First-principles data

## β-Si₃N₄(0001) surface with 6.0 NH₂ and 6.0 NH groups per nm², Hf atom (in Cl2Hf; bonded to 2 Cl, and to 4 N of the surface) of the adsorbed product of the step N-H* + N-HfCl3* → (N)2HfCl2* + HCl (earlier: HfCl4 binds at N-H and loses Cl as HCl), at a coverage of 0.67/nm²
r²SCAN+rVV10 results
remark: the product may have lower forms
minimum Hf–Cl bond length: 2.43 Å
longest Hf–Cl bond length: 2.44 Å
shortest Hf–N_surf bond distance: 2.05 Å
longest Hf–N bond length to the surface: 2.53 Å
z − z(top heavy atom of the adsorbate-free surface): 0.5 Å

## regular O site near the interface between amorphous InGaZnO₄ and amorphous SiO₂ on top of it, 0.3 Å into the amorphous SiO2 from interface 1, total charge +1, reaction: O-H → H on another O, sought towards the channel's middle
HISS results
remark: one path at one site in one model; not checked against measurements
activation energy of the forward reaction: 0.51 eV
Ea,rev: 1.10 eV
reaction energy: -0.59 eV